Calculated properties

Formula & System & Functional & Remark & Stable charge with the Fermi level at the VBM of GaN [e] & Stable charge with the Fermi level at the CBM of GaN [e] \\
\hline
V_N near the SiO2/GaN interface on the polar faces of GaN & at a depth of 1.3 Å in GaN, measured from interface 1 between its Ga face (0001) and SiO2 & HISS & one site in one model; shallow levels aren't counted; the defect moves or rebonds away from this site; includes a wider rearrangement of the stack; its rebonding leaves an atom further out short of a bond & 3 & -1 \\